| Crystal | Symmetry | Functional | Result |
|---|---|---|---|
| hexagonal TaCr$_{3}$S$_{8}$ | P$\bar{6}$m2 | r2SCAN | average volume per atom 19 Å^3/atom |
| hexagonal RhCrGe | P$\bar{6}$2m | r2SCAN | calculated bandgap energy 0.0 eV |